{"compound": "Ba2CdAs2", "space_group": "Cmc21", "method": "r2SCAN+rVV10", "calculated band gap E_g [eV]": 0.8}
{"compound": "Pb2Tl4TbNa", "space_group": "I4/mmm", "method": "GGA-PBEsol", "remark": "4f levels left out", "calculated band gap E_g [eV]": 0.0}